## Ho2MgSe4 (space group Fd-3m)
r2SCAN+rVV10 results
highest phonon frequency ω_max: 289 cm^-1
maximum longitudinal phonon frequency at the Gamma point: 289 cm^-1
average phonon frequency: 142 cm^-1
Debye temperature from the mean phonon frequency: 273 K
maximum phonon gap: 31 cm^-1
zero-point energy correction: 26.5 meV per atom

## CdCl2-type NiI2
r2SCAN+U+rVV10 results
highest phonon frequency ω_max: 189 cm^-1
maximum longitudinal phonon frequency at the Gamma point: 187 cm^-1
average phonon frequency: 110 cm^-1
Debye temperature from the mean phonon frequency: 211 K
maximum phonon gap: 19 cm^-1
zero-point energy correction: 20.4 meV per atom

## ScOCl (space group Pmmn)
r2SCAN+rVV10 results
highest phonon frequency ω_max: 677 cm^-1
maximum longitudinal phonon frequency at the Gamma point: 672 cm^-1
average phonon frequency: 301 cm^-1
Debye temperature from the mean phonon frequency: 578 K
maximum phonon gap: 0 cm^-1
zero-point energy correction: 56.0 meV per atom

## ZnPdO3 (space group R-3)
r²SCAN results
highest phonon frequency ω_max: 658 cm^-1
maximum longitudinal phonon frequency at the Gamma point: 646 cm^-1
average phonon frequency: 368 cm^-1
Debye temperature from the mean phonon frequency: 707 K
maximum phonon gap: 89 cm^-1
zero-point energy correction: 68.5 meV per atom

## Ca2MoO4 (space group Pbca)
r2SCAN+U results
highest phonon frequency ω_max: 741 cm^-1
average phonon frequency: 327 cm^-1
Debye temperature from the mean phonon frequency: 628 K
maximum phonon gap: 35 cm^-1
zero-point energy correction: 60.9 meV per atom
c_V(298 K): 0.581 J g⁻¹ K⁻¹

## ZnS (space group P63mc)
r²SCAN results
highest phonon frequency ω_max: 343 cm^-1
maximum longitudinal phonon frequency at the Gamma point: 343 cm^-1
average phonon frequency: 213 cm^-1
Debye temperature from the mean phonon frequency: 409 K
maximum phonon gap: 62 cm^-1
zero-point energy correction: 39.7 meV per atom
expt.: ZnS (cubic, F-43m): zone-centre LO phonon = 352 cm⁻¹ (300 K); ZnS (phase not stated): Debye temperature = 315 K (calorimetric, low-temperature limit)

## Pb(OH)Cl (space group C2/m)
r2SCAN+rVV10 results
highest phonon frequency ω_max: 3727 cm^-1
maximum longitudinal phonon frequency at the Gamma point: 3727 cm^-1
average phonon frequency: 539 cm^-1
Debye temperature from the mean phonon frequency: 1033 K
maximum phonon gap: 2974 cm^-1
zero-point energy correction: 100.2 meV per atom

## Gd3Sb5O12 (space group I-43m)
r²SCAN results
highest phonon frequency ω_max: 705 cm^-1
maximum longitudinal phonon frequency at the Gamma point: 690 cm^-1
average phonon frequency: 301 cm^-1
Debye temperature from the mean phonon frequency: 578 K
maximum phonon gap: 16 cm^-1
zero-point energy correction: 56.0 meV per atom

## Ge2SiAs3 (space group C2/m)
r2SCAN+rVV10 results
highest phonon frequency ω_max: 431 cm^-1
maximum longitudinal phonon frequency at the Gamma point: 429 cm^-1
average phonon frequency: 204 cm^-1
Debye temperature from the mean phonon frequency: 392 K
maximum phonon gap: 55 cm^-1
zero-point energy correction: 38.0 meV per atom

## AlAsSe3 (space group C2/m)
r2SCAN+rVV10 results
highest phonon frequency ω_max: 407 cm^-1
maximum longitudinal phonon frequency at the Gamma point: 406 cm^-1
average phonon frequency: 174 cm^-1
Debye temperature from the mean phonon frequency: 333 K
maximum phonon gap: 8 cm^-1
zero-point energy correction: 32.3 meV per atom

## TmAgTe2 (space group P-3m1)
r2SCAN+rVV10 results
highest phonon frequency ω_max: 166 cm^-1
maximum longitudinal phonon frequency at the Gamma point: 163 cm^-1
average phonon frequency: 90 cm^-1
Debye temperature from the mean phonon frequency: 172 K
maximum phonon gap: 0 cm^-1
zero-point energy correction: 16.7 meV per atom

## cubic perovskite BaVO3
r2SCAN+U results
remark: has imaginary modes; may be too low, without LO-TO splitting
highest phonon frequency ω_max: 1349 cm^-1

## FeAsSe (space group P21/c)
r²SCAN results
highest phonon frequency ω_max: 374 cm^-1
maximum longitudinal phonon frequency at the Gamma point: 374 cm^-1
average phonon frequency: 227 cm^-1
Debye temperature from the mean phonon frequency: 435 K
maximum phonon gap: 0 cm^-1
zero-point energy correction: 42.2 meV per atom

## Nb2C (space group P-3m1)
r²SCAN results
highest phonon frequency ω_max: 641 cm^-1
average phonon frequency: 334 cm^-1
Debye temperature from the mean phonon frequency: 641 K
maximum phonon gap: 263 cm^-1
zero-point energy correction: 62.2 meV per atom
c_V(298 K): 0.298 J g⁻¹ K⁻¹
expt.: NbC0.5 (alloy, rhombic): Debye temperature = 662 K (calorimetric)

## Zr6Pd7Al16 (space group Fm-3m)
r²SCAN results
highest phonon frequency ω_max: 388 cm^-1
average phonon frequency: 221 cm^-1
Debye temperature from the mean phonon frequency: 424 K
maximum phonon gap: 22 cm^-1
zero-point energy correction: 41.1 meV per atom
c_V(298 K): 0.377 J g⁻¹ K⁻¹

## CuMg3O4 (space group Pm-3m)
r²SCAN results
remark: has imaginary modes; may be too low, without LO-TO splitting
highest phonon frequency ω_max: 609 cm^-1

## Y2O2(SeO4) (space group I41/acd)
r²SCAN results
highest phonon frequency ω_max: 923 cm^-1
average phonon frequency: 379 cm^-1
Debye temperature from the mean phonon frequency: 728 K
maximum phonon gap: 192 cm^-1
zero-point energy correction: 70.6 meV per atom
c_V(298 K): 0.474 J g⁻¹ K⁻¹

## V3AsTe3 (space group P6_3/m)
r²SCAN results
remark: may be too low, without LO-TO splitting
highest phonon frequency ω_max: 295 cm^-1

## C24H20BCs (space group I-42m)
r2SCAN+rVV10 results
highest phonon frequency ω_max: 3165 cm^-1
average phonon frequency: 1170 cm^-1
Debye temperature from the mean phonon frequency: 2244 K
maximum phonon gap: 1517 cm^-1
zero-point energy correction: 217.5 meV per atom
c_V(298 K): 0.857 J g⁻¹ K⁻¹

## Hf3Ni3As4 (space group I-43d)
r²SCAN results
highest phonon frequency ω_max: 302 cm^-1
average phonon frequency: 173 cm^-1
Debye temperature from the mean phonon frequency: 331 K
maximum phonon gap: 11 cm^-1
zero-point energy correction: 32.1 meV per atom
c_V(298 K): 0.231 J g⁻¹ K⁻¹

## Hf2ZrNi4Bi4 (space group I-42m)
r²SCAN results
highest phonon frequency ω_max: 240 cm^-1
maximum longitudinal phonon frequency at the Gamma point: 240 cm^-1
average phonon frequency: 146 cm^-1
Debye temperature from the mean phonon frequency: 280 K
maximum phonon gap: 0 cm^-1
zero-point energy correction: 27.2 meV per atom

## NaGdRe4O16·4H2O (space group P-4n2)
r²SCAN results
highest phonon frequency ω_max: 3626 cm^-1
maximum longitudinal phonon frequency at the Gamma point: 3626 cm^-1
average phonon frequency: 684 cm^-1
Debye temperature from the mean phonon frequency: 1312 K
maximum phonon gap: 1822 cm^-1
zero-point energy correction: 127.2 meV per atom

## Ag2HgSnTe2Se2 (space group C2)
r2SCAN+rVV10 results
remark: may be too low, without LO-TO splitting
highest phonon frequency ω_max: 229 cm^-1

## Cu2Ru3O8 (space group C2/m)
r²SCAN results
remark: may be too low, without LO-TO splitting
highest phonon frequency ω_max: 725 cm^-1